At the PET-MAD-S 1.6 (machine-learned potential) level, TiWRuAl (F-43m) shows a frequency of the lowest Γ-point optical mode (negative values denote imaginary frequencies) of 121.6 cm⁻¹.